Simulation summary

PBEsol on HSE06 bands+SOC run on YScInN3 (Imm2), -0.5% biaxial strain in the (001) plane finished: isotropically averaged electron mobility μe at room temperature = 233.3 cm²/Vs, electron mobility at room temperature averaged over directions in the strained plane = 164.6 cm²/Vs, out-of-plane component of the electron mobility μn under in-plane strain (300 K) = 370.8 cm²/Vs, directionally averaged hole mobility at room temperature = 86.41 cm²/Vs, average hole drift mobility in the plane of strain at room temperature = 73.30 cm²/Vs, hole mobility perpendicular to the strained plane at room temperature = 112.6 cm²/Vs
PET-OMAD-S (machine-learned potential) run on TiRu2Ge (P4/mmm) finished: bulk modulus B0 = 222 GPa
SevenNet-l3i5 (machine-learned potential) run on BaPtZnAl2 (I4mm) finished: formation enthalpy = -0.65 eV/atom
r²SCAN run on La3In2Ga (P-3m1), -0.75% strain applied along the [11-20] axis finished: average lateral strain = 0.240 %
r²SCAN run on wurtzite CdSe (P63mc), -0.8% biaxial strain in the (11-20) plane finished: strain along the (11-20) plane normal = 0.921 %
PBEsol run on tetragonal scheelite BiVO4, (110) biaxial strain, ε = -3% finished: lowest zone-center optical phonon frequency (negative if imaginary) = 76.01 1/cm, average ε∞ = 7.497, directionally averaged long-wavelength refractive index = 2.738 [measured: unstrained BiVO4 (phase not stated): refractive index 2.45 (single crystal, at 670 nm, mean refractive index)]
PET-OMat-S (machine-learned potential) run on Ga4NP2Sb (P3m1) finished: formation enthalpy = -0.11 eV/atom
HSE06 run on calcium titanate-type MgAl2O4 finished: calculated energy band gap = 7.18 eV
PBEsol run on AgHgBiF6 (P3) finished: elastic stiffness constant C33 = 125.4 GPa, elastic stiffness constant C44 = 19.14 GPa, polycrystalline Poisson's ratio ν (Hill average) = 0.394, polycrystalline longitudinal elastic wave velocity vl = 3.806 km/s, polycrystalline transverse sound velocity = 1.593 km/s, Debye temperature (elastic) = 225.5 K
r²SCAN run on CdZn6S7 (R3m) finished: electron effective mass m* = 0.20 m_0
PET-OMAD-S (machine-learned potential) run on TiMoCN (R-3m) finished: bulk modulus B0 = 262 GPa
r²SCAN run on HfTi2V6Mn3 (Immm) finished: lowest zone-center optical phonon frequency (negative if imaginary) = 131.7 1/cm
HSE06 run on Mg3Zr2TiN6 (C2/m) finished: calculated lowest direct bandgap = 2.449 eV
AM05 run on Ba2SiF8 (C2/m) finished: calculated energy band gap = 6.55 eV
PBEsol+DMFT run on Cu2SiO4 (I-42d), (001) biaxial strain, ε = +0.8% finished: calculated energy band gap = 4.58 eV
r²SCAN run on TaAu5 (C2/m), -1.5% biaxial strain in the (001) plane finished: cell volume per atom = 17.5 A^3/atom